formula; symmetry; system; functional; result; measured
Sc₂TiInO; P4/mmm, tetragonal; tungsten substitutional on titanium (WTi), 1 in 6; GGA-PBEsol; substitution energy 2.04 eV; -
Ta₃W₂Mo; P2/m, monoclinic; (100) slab, 8.4 Å film; HSE06 hybrid DFT; density of states within about 0.2 eV of the Fermi level 0.670 states/eV per atom; -
WMoPt4; -; (110) film, about 8 Å thick, with Ti for the outermost Mo; r2SCAN meta-GGA; work function 4.96 eV; -
cristobalite-like GeSe₂; I4̄2d, tetragonal; -; HSE06 hybrid DFT; "computed widest gap near the Fermi level 2.271 eV; computed gap between filled and empty levels 2.271 eV"; GeSe2 (amorphous): optical gap 2.2 eV (optical absorption)
InGa₆As₇; I4̄m2, tetragonal; antimony substitutional on arsenic (SbAs) (site 4 of 4), 1 in 35; PET-MAD-S 1.6 (machine-learned potential); substitution energy 0.60 eV; -
TaReSi; P6̄2m, hexagonal; (101̄0) slab, 17.8 Å film; GGA-PBEsol; work function 4.62 eV; -
Sc₂CS; P6₃/mmc, hexagonal; (112̄0) slab, 6.8 Å film; r2SCAN meta-GGA; surface energy 1.71 J/m2; -
La6IrSn2; P-62m; -; PET-OMat-S (machine-learned potential); bulk modulus 48 GPa; -